Simulation summary

(2×1)-reconstructed Si(100) surface with each dimer atom capped by a single Cl, etch step (*O)(*Si)(*SiCl)SiCl + HCl(g) → (*Si)(*SiCl)SiCl2···*OH (HCl adding across the Si-O back bond; O inserted in one of its back bonds), supercell cross-section 1.18 nm² by r²SCAN+rVV10 (remark: its k-points omit Γ, so the gap may be too wide) → calculated HOMO–LUMO gap of the thin slab before the step, including surface states 1.71 eV, calculated thin-slab bandgap (transition state, surface states included) 1.65 eV, calculated thin-slab band gap including surface states with the products adsorbed 1.62 eV
amorphous Si3N4 slab bearing 4.3 NH2 and 4.3 NH per square nanometer of surface, etch step (*N)3Si(NH2) + HF(g) → (*N)2SiF(NH2) + *NH (HF breaking the Si-N back bond, with a neighbouring group of the surface as the proton's relay), Si site, reactant r(Si-N) = 1.73, 1.73, 1.79, 1.79 Å, rupture of the 1.79 Å bond, A_cell = 1.16 nm² by HSE06-D3(BJ)//r²SCAN+rVV10 (remark: one patch of a glass that a learned potential made; one site of one small amorphous model; the surface is metastable, as it has a lower form) → calculated HOMO–LUMO gap of the thin slab before the step, including surface states 4.34 eV, highest occupied orbital energy of the initial slab on the absolute vacuum scale -5.17 eV, energy of the lowest unoccupied state of the initial slab, referenced to vacuum -0.83 eV
(101) surface of α-cristobalite SiO2 with 4.9 Q³ silanols per nm², reaction O-SiHCl2* + H → O-SiCl2* + H2 (hydrogen abstraction by a radical; following O-H* + SiHCl3 → O-SiHCl2* + HCl; the grafted Si is bonded to one O of the surface), slab area 1.63 nm² per cell by HSE06-D3(BJ)//r²SCAN+rVV10 → calculated HOMO–LUMO gap of the thin slab before reaction (including surface states) 7.79 eV, top of the slab's occupied states referenced to vacuum before the step -9.00 eV, E_LUMO of the slab vs. vacuum (before the step) -1.21 eV, calculated electronic gap of the thin slab model with its surface states in the TS structure 4.46 eV, calculated thin-slab band gap including surface states after the reaction and removal of any gaseous product 3.08 eV, E_HOMO (slab, vs. vacuum, after reaction, any gas product removed) -6.78 eV
Si0.5Ge0.5(100)-(2×1), with one H on each dimer atom, etch step (*Ge)Si(OH)3 + H2O(g) → *GeH + Si(OH)4(g) (H2O breaking the last Si-Ge back bond; once the site has reacted with 2 H2O), at the Si that starts bonded to O at 1.63, O at 1.64, O at 1.64 and Ge at 2.39 Å, whose 2.39 Å bond breaks, 1.22 nm² cell by HSE06-D3(BJ)//r²SCAN+rVV10 (remark: its k-points omit Γ, so the gap may be too wide; one random arrangement of the alloy) → calculated HOMO–LUMO gap of the thin slab before the step, including surface states 2.14 eV, highest occupied orbital energy of the initial slab on the absolute vacuum scale -5.39 eV, energy of the lowest unoccupied state of the initial slab, referenced to vacuum -3.24 eV, calculated thin-slab bandgap (transition state, surface states included) 1.95 eV